{"compound": "CaIn2N2", "space_group": "R-3m", "method": "derived from AMSET without the carriers' screening of phonons (r2SCAN's bands fitted to HSE06's, with spin-orbit coupling), and from the phonons' Boltzmann equation (r2SCAN)", "dimensionless figure of merit at 300 K, optimised over hole concentration, using the computed phonon thermal conductivity": 0.0265}